Calculated properties

With r2SCAN ΔSCF on r2SCAN+rVV10 geometries, we obtain for a surface Cu atom (bonded to H and 9 Cu; level with the adsorbate-free surface's top heavy atom; one of 6 alike) beside reacted SnH4 (split into H2Sn (on Cu) and 2 × H (on Cu)) on bare Cu(111) (coverage 1.14 per nm²) (remark: its lab check passed, but had no case like this; other products may be lower) a core-level Cu 2p3/2 binding energy (from the Fermi level, calibrated to one measured line) of 932.69 eV, a core-level Cu 2p3/2 binding-energy shift (relative to the substrate's own line) of -0.12 eV, an initial-state part of the Cu 2p3/2 shift (relative to the substrate's own line) of -0.17 eV and a final-state (screening) part of the Cu 2p3/2 shift (relative to the substrate's own line) of 0.05 eV.